BiTaSe2 (space group P-6m2), (0001) surface by r2SCAN+rVV10 → E_surf 0.6 J/m^2